Computed values

Task: estimate the DLPNO-CCSD(T)/CBS//B3LYP-D4 plus ωB97M-V/SMD solvation result for aqueous-phase acidic Si–Br hydrolysis with H3O⁺ in a Si(SiH3)3–Br cluster representing silicon after halogen etching (1 explicit waters beyond the reactants, c(etchant) = 1 mol/L, associative) (remark: this method missed its lab check; the change with temperature is unreliable; rough, as its top isn't a saddle; with so few waters the barrier may be far off).
Answer: log10 of the pseudo-first-order Eyring rate constant per bond in s⁻¹ at 80 °C and 1 mol/L etchant -6.8 and log10 of the pseudo-first-order Eyring rate constant per bond in s⁻¹ at 160 °C and 1 mol/L etchant -4.6